Simulation summary

compound, case, theory, remark, Gibbs free energy barrier at 25 °C (largest rise from the reactants or any preceding minimum) [kJ mol⁻¹], log10 of the Eyring rate constant per bond (s⁻¹) at 25 °C and 1 M etchant
aqueous oxidation of the Si-H bond of Si(BH3⁻)(SiH3)(OH)-H (a cluster model of silicon with boron) by H2O2, "etchant conc. 1 M, single-step oxidation, 3 added explicit H₂O", LC-ωPBE-D3(BJ)/SMD//B3LYP-D4, "this method missed its lab check; B3LYP-D4 and ωB97M-V disagree, so the saddle may be misplaced", 165.4, -16.2